compound & space group & theory & result \\
\hline
Mn5Al2C3 & R-3m & PET-OMat-S (machine-learned potential) & shear modulus (Hill average) 91.42 GPa; Young's modulus (Hill average) 231.4 GPa; elastic constant C11 297.1 GPa; elastic constant C12 114.7 GPa; elastic constant C13 94.62 GPa; elastic constant C33 279.4 GPa \\
Sc$_{6}$In$_{2}$CN & P4/mmm & r2SCAN meta-GGA & lattice constant a 4.507 Å; lattice constant c 9.013 Å; density 4.766 g/cm³; mean distance to the nearest neighbour 2.434 Å; shortest distance from C to its first shell of neighbours 2.253 Å; longest distance from C to its first shell of neighbours 2.266 Å \\